formula & space group & case & functional & D(E) averaged from about 0.4 eV below to about 0.4 eV above E$_{F}$ [states/eV per atom] \\
\hline
Ta$_{4}$AlC$_{3}$ & P6$_{3}$/mmc, hexagonal & cadmium replacing aluminum, 16.7% Cd doping & DFT (r2SCAN) & 0.278 \\
D022 TaPd$_{3}$ & I4/mmm, tetragonal & iridium replacing tantalum, sublattice concentration 1/9 & HISS & 0.294 \\
ordered Ge$_{3.5}$Si$_{2.5}$C & R3m, rhombohedral & tin replacing germanium (site 7 of 7), sublattice concentration 1/21 & GFN1-xTB (tight binding) & 0.115 \\
Y$_{3}$Al$_{2}$ & P4/mbm, tetragonal & neutral aluminum-on-yttrium antisite (4-fold site), 30 atoms/cell & DFT (r2SCAN) & 0.909 \\